Computed values

Formula	Space group	Theory	Electronic permittivity	Ionic permittivity	Refractive index	Birefringence	Reflectance below the gap	Electronic polarisability [Å³ per formula unit]
Cs<sub>3</sub>Fe<sub>2</sub>S<sub>4</sub> (cesium iron sulfide)	Pnma	r²SCAN+rVV10 and HSE06	4.83	4.31	2.20	0.665	0.140	35.6
BaYAgS<sub>3</sub> (barium yttrium silver sulfide)	Cmcm	r²SCAN	5.81	10.1	2.41	0.138	0.171	21.6